Computed values

Compound, Symmetry, System, Functional, Remark, Maximum spin magnetic moment on a single atom [Bohr magnetons]
rhombohedral Mg2RuFeO6, R3, "R3 configuration, 23% heteroatomic pairs", HSE06, "doubtful: the run may have ended in a false, metastable or unconverged electronic or spin state", 4.162